Calculated properties

Crystal & Space group & Method & Result \\
\hline
CsBiF$_4$ & #63 & r²SCAN & formation energy relative to the convex hull 43 meV atom⁻¹; crystal binding energy relative to isolated atoms 3.81 eV atom⁻¹; theoretical density 4.85 g/cm³; formation energy per atom including spin-orbit coupling -2.629 eV atom⁻¹ \\
Pd$_4$Pt$_3$Ga & #12 & r²SCAN & average Bader charge of Pd 0.00 e; average Bader charge of Pt -0.27 e; average Bader charge of Ga 0.81 e \\